Simulation summary

Pd₂AuSi₄ [R-3m], Al_Si (7-fold site), on 1 of 28 sublattice sites by AM05 → density of states within about 0.4 eV of the Fermi energy 0.318 states/eV per atom
La₃In₂Ga₂ [C2/m] by r2SCAN+SOC → V/N 28.9 Å3/atom